At the LDA on r²SCAN+rVV10 geometries level, a Pca2_1 Hf₀.₅Zr₀.₅O₂ (010) slab in vacuum (4 cation layers) (polar axis along c, alternating Hf and Zr planes, 2 H₂O adsorbed per 27 Å² surface cell on each side) (remark: the same calculation in r2SCAN+rVV10 missed its lab check) shows an E_surf (mean of both faces, relative to the crystal and free H2O at 0 K) of -0.42 J m-2 and an adsorption energy per H₂O relative to the bare film (negative if favorable) of -2.014 eV. According to r²SCAN on r²SCAN+rVV10 geometries, a substrate-free HfO₂ film 8 cation layers thick, cut parallel to the (100) plane of the tetragonal P42/nmc crystal (Miller indices refer to a 3.6 × 3.6 × 5.2 Å cell, 1 O per 37 Å² cell on each surface replaced by 2 Cl each) (remark: not checked against measurements; it may have no barrier to the lower form; only metastable) has an E_surf (mean of both faces, relative to the crystal and free HCl and H2O at 0 K) of 0.56 J m-2, a relative energy ΔE with the bulk m-phase (P21/c) and isolated HCl and H₂O at 0 K as reference states of 309.5 meV per cation and a magnitude of the vacuum-level step across the film of 0.00 eV. At the PBEsol on r²SCAN+rVV10 geometries level, a Pca2_1 ZrO₂ (110) slab in vacuum (8 cation layers) (polar c axis, coverage of 1 HF per 37 Å² on each face) (remark: not checked against measurements) shows an E_surf (mean of both faces, relative to the crystal and free HF at 0 K) of 0.44 J m-2, a formation energy relative to monoclinic P21/c bulk and gas-phase HF at 0 K of 179.6 meV per cation, an E(parent bulk) − E(monoclinic P21/c bulk) of 52.3 meV per cation and an adsorption energy per HF relative to the bare film (negative if favorable) of -2.523 eV.